{"formula": "WO₃", "sg": "Pm3̄m, cubic", "xc": "SevenNet-l3i5 (machine-learned potential)", "lowest Γ-point phonon frequency excluding acoustic modes (imaginary reported as negative) [cm⁻¹]": -107.1}
{"formula": "SrZn₂", "sg": "Fd3̄m, cubic", "xc": "RPBE", "lowest Γ-point phonon frequency excluding acoustic modes (imaginary reported as negative) [cm⁻¹]": 39.30}